Relaxed structures from a DFT study of the reaction H2 → H* + H* (dissociative adsorption) on bare InP(110)

They can include metastable forms and reference structures, such as a clean host or a free molecule. Learned potentials proposed many of the starting structures, and made any amorphous part.

A slab (H2In30P30), relaxed in r2SCAN+rVV10 with the first 24 atoms held:
62
Lattice="12.4857 0 0 0 11.7716 0 0 0 27.5" pbc="T T F"
P 2.082 1.655 6
P 6.243 1.657 6.001
P 10.404 1.655 6
P 2.081 7.543 6.002
P 6.243 7.545 6.001
P 10.405 7.543 6.002
In 0 0.414 6.651
In 4.163 0.413 6.651
In 8.323 0.413 6.651
In 0 6.3 6.651
In 4.162 6.301 6.651
In 8.323 6.301 6.651
In 2.083 2.927 8.23
In 6.243 2.928 8.231
In 10.403 2.927 8.23
In 2.08 8.813 8.234
In 6.243 8.815 8.232
In 10.406 8.813 8.234
P 0 4.403 8.308
P 4.162 4.407 8.311
P 8.323 4.407 8.311
P 0 10.293 8.313
P 4.161 10.292 8.313
P 8.325 10.292 8.313
In 0.001 0.01 10.392
In 4.163 0.012 10.391
In 8.325 0.009 10.393
P 2.082 1.509 10.388
P 6.245 1.509 10.388
P 10.406 1.508 10.388
In 0.001 5.89 10.39
In 4.164 5.897 10.39
In 8.323 5.898 10.389
P 2.081 7.392 10.39
P 6.243 7.397 10.392
P 10.407 7.393 10.389
In 2.084 2.926 12.546
In 6.241 2.926 12.546
In 10.405 2.926 12.543
P 0.001 4.404 12.468
P 4.163 4.408 12.469
P 8.323 4.403 12.465
In 2.083 8.813 12.545
In 10.408 8.813 12.545
P 0.002 10.291 12.47
P 4.164 10.291 12.468
P 8.325 10.29 12.471
In 6.244 8.812 12.551
In 0 0.417 14.127
In 4.16 0.412 14.128
In 8.322 0.415 14.129
In 4.159 6.303 14.128
In 8.324 6.296 14.123
In 12.483 6.301 14.126
P 2.081 1.657 14.777
P 6.241 1.654 14.777
P 10.404 1.657 14.775
P 2.079 7.545 14.778
P 6.245 7.54 14.778
P 10.403 7.541 14.776
H 4.477 7.202 20.445
H 3.741 7.183 20.531

A slab (H2In30P30), relaxed in r2SCAN+rVV10 with the first 24 atoms held:
62
Lattice="12.4857 0 0 0 11.7716 0 0 0 27.5" pbc="T T F"
P 2.082 1.655 6
P 6.243 1.657 6.001
P 10.404 1.655 6
P 2.081 7.543 6.002
P 6.243 7.545 6.001
P 10.405 7.543 6.002
In 0 0.414 6.651
In 4.163 0.413 6.651
In 8.323 0.413 6.651
In 0 6.3 6.651
In 4.162 6.301 6.651
In 8.323 6.301 6.651
In 2.083 2.927 8.23
In 6.243 2.928 8.231
In 10.403 2.927 8.23
In 2.08 8.813 8.234
In 6.243 8.815 8.232
In 10.406 8.813 8.234
P 0 4.403 8.308
P 4.162 4.407 8.311
P 8.323 4.407 8.311
P 0 10.293 8.313
P 4.161 10.292 8.313
P 8.325 10.292 8.313
In 0 0.011 10.391
In 4.161 0.012 10.39
In 8.324 0.011 10.391
P 2.081 1.51 10.39
P 6.243 1.509 10.39
P 10.405 1.509 10.39
In 0 5.893 10.387
In 4.163 5.896 10.391
In 8.324 5.897 10.39
P 2.08 7.393 10.391
P 6.243 7.395 10.389
P 10.406 7.393 10.391
In 2.082 2.93 12.547
In 6.245 2.929 12.547
In 10.404 2.93 12.547
P 0 4.406 12.468
P 4.163 4.408 12.472
P 8.324 4.408 12.465
In 2.081 8.814 12.547
In 6.241 8.813 12.547
P 4.161 10.293 12.467
P 8.324 10.288 12.467
P 12.484 10.291 12.469
In 10.405 8.809 12.551
In 0.001 0.415 14.126
In 4.159 0.416 14.127
In 8.326 0.411 14.124
In 0.001 6.301 14.128
In 4.165 6.303 14.132
In 8.321 6.287 14.145
P 2.08 1.659 14.779
P 6.245 1.653 14.776
P 10.404 1.656 14.777
P 2.081 7.544 14.779
P 6.243 7.549 14.777
P 10.405 7.538 14.781
H 8.06 4.182 16.066
H 8.169 4.786 16.493

A slab (H2In30P30), relaxed in r2SCAN+rVV10 with the first 24 atoms held:
62
Lattice="12.4857 0 0 0 11.7716 0 0 0 27.5" pbc="T T F"
P 2.082 1.655 6
P 6.243 1.657 6.001
P 10.404 1.655 6
P 2.081 7.543 6.002
P 6.243 7.545 6.001
P 10.405 7.543 6.002
In 0 0.414 6.651
In 4.163 0.413 6.651
In 8.323 0.413 6.651
In 0 6.3 6.651
In 4.162 6.301 6.651
In 8.323 6.301 6.651
In 2.083 2.927 8.23
In 6.243 2.928 8.231
In 10.403 2.927 8.23
In 2.08 8.813 8.234
In 6.243 8.815 8.232
In 10.406 8.813 8.234
P 0 4.403 8.308
P 4.162 4.407 8.311
P 8.323 4.407 8.311
P 0 10.293 8.313
P 4.161 10.292 8.313
P 8.325 10.292 8.313
In 0 0.012 10.392
In 4.161 0.012 10.391
In 8.323 0.011 10.391
P 2.08 1.51 10.39
P 6.243 1.51 10.389
P 10.403 1.509 10.389
In 0.001 5.893 10.387
In 4.162 5.896 10.39
In 8.325 5.896 10.39
P 2.081 7.394 10.392
P 6.243 7.394 10.389
P 10.406 7.393 10.39
In 6.245 2.928 12.547
In 10.404 2.927 12.547
P 0 4.403 12.465
P 4.162 4.404 12.468
P 8.324 4.409 12.47
In 6.239 8.816 12.543
In 10.404 8.814 12.546
P 0 10.292 12.47
P 4.161 10.294 12.466
P 8.323 10.292 12.47
In 2.082 2.925 12.55
In 2.081 8.814 12.55
In 0.003 0.414 14.132
In 4.168 0.405 14.14
In 8.325 0.416 14.13
In 4.156 6.299 14.127
In 8.321 6.305 14.129
In 12.479 6.297 14.124
P 2.084 1.655 14.78
P 6.246 1.659 14.777
P 10.407 1.656 14.778
P 2.074 7.536 14.778
P 6.237 7.543 14.775
P 10.403 7.545 14.779
H 4.455 10.112 16.288
H 3.864 10.497 16.533

A slab (H2In30P30), relaxed in r2SCAN+rVV10 with the first 24 atoms held:
62
Lattice="12.4857 0 0 0 11.7716 0 0 0 27.5" pbc="T T F"
P 2.082 1.655 6
P 6.243 1.657 6.001
P 10.404 1.655 6
P 2.081 7.544 6.002
P 6.243 7.545 6.001
P 10.405 7.544 6.002
In 0 0.414 6.65
In 4.163 0.413 6.651
In 8.323 0.413 6.651
In 0 6.3 6.651
In 4.162 6.301 6.651
In 8.323 6.301 6.651
In 2.083 2.927 8.23
In 6.243 2.928 8.231
In 10.403 2.927 8.23
In 2.08 8.813 8.234
In 6.243 8.815 8.232
In 10.406 8.813 8.234
P 0 4.403 8.308
P 4.162 4.407 8.311
P 8.323 4.407 8.311
P 0 10.294 8.313
P 4.161 10.292 8.313
P 8.325 10.292 8.313
In 0.001 0.01 10.392
In 4.164 0.01 10.39
In 8.325 0.009 10.392
P 2.082 1.509 10.387
P 6.245 1.509 10.388
P 10.406 1.509 10.387
In 0.001 5.89 10.39
In 4.165 5.897 10.39
In 8.322 5.897 10.389
P 2.081 7.392 10.389
P 6.244 7.399 10.391
P 10.406 7.394 10.389
In 2.084 2.927 12.544
In 6.239 2.927 12.545
In 10.404 2.927 12.542
P 0.001 4.404 12.469
P 4.162 4.409 12.466
P 8.322 4.404 12.467
In 2.081 8.811 12.546
In 10.407 8.814 12.545
P 0.002 10.292 12.469
P 4.163 10.287 12.466
P 8.324 10.292 12.47
In 6.245 8.81 12.554
In 4.16 0.407 14.123
In 8.324 0.417 14.125
In 12.484 0.417 14.125
In 4.16 6.29 14.141
In 8.321 6.297 14.124
In 12.483 6.302 14.126
P 2.082 1.655 14.774
P 6.239 1.652 14.775
P 10.404 1.661 14.775
P 2.079 7.544 14.776
P 6.243 7.543 14.779
P 10.401 7.541 14.775
H 4.178 4.18 16.154
H 4.16 4.801 16.57

A slab (H2In30P30), relaxed in r2SCAN+rVV10 with the first 24 atoms held:
62
Lattice="12.4857 0 0 0 11.7716 0 0 0 27.5" pbc="T T F"
P 2.082 1.655 6
P 6.243 1.657 6.001
P 10.404 1.655 6
P 2.081 7.544 6.002
P 6.243 7.545 6.001
P 10.405 7.544 6.002
In 0 0.414 6.65
In 4.163 0.413 6.651
In 8.323 0.413 6.651
In 0 6.3 6.651
In 4.162 6.301 6.651
In 8.323 6.301 6.651
In 2.083 2.927 8.23
In 6.243 2.928 8.231
In 10.403 2.927 8.23
In 2.08 8.813 8.234
In 6.243 8.815 8.232
In 10.406 8.813 8.234
P 0 4.403 8.308
P 4.162 4.407 8.311
P 8.323 4.407 8.311
P 0 10.294 8.313
P 4.161 10.292 8.313
P 8.325 10.292 8.313
In 0.001 0.017 10.392
In 4.171 0.018 10.389
P 2.084 1.515 10.395
P 6.253 1.511 10.387
P 10.395 1.499 10.38
In 4.185 5.881 10.417
In 8.317 5.89 10.399
In 12.475 5.89 10.382
P 2.086 7.364 10.358
P 6.246 7.395 10.383
P 10.401 7.392 10.393
In 8.318 11.764 10.399
P 0 4.364 12.436
In 2.103 8.861 12.421
In 6.215 2.941 12.535
In 10.378 2.916 12.527
P 8.315 4.42 12.491
P 4.177 4.466 12.51
In 10.392 8.827 12.536
P 4.184 10.301 12.477
P 8.291 10.266 12.471
P 12.484 10.292 12.475
In 2.144 2.941 12.555
In 6.212 8.739 12.577
In 0.003 0.441 14.109
In 4.168 0.431 14.135
In 8.312 0.404 14.109
In 12.311 6.215 14.096
In 8.289 6.314 14.166
P 2.132 7.226 14.407
In 4.375 5.827 14.686
P 2.081 1.663 14.784
P 6.251 1.666 14.771
P 10.394 1.653 14.76
P 6.235 7.554 14.813
P 10.378 7.573 14.8
H 1.94 8.109 15.499
H 4.154 4.828 16.077
